Computed values

AsF₅ORb₂ (I4mm, No. 107), biaxially strained by -0.5% in the (110) plane / vdW-DF2 / volume per atom: 18 Å^3/atom
Zn4SnSiO8 (I-4) / SevenNet-0 (machine-learned potential) / volume per atom: 13 Å^3/atom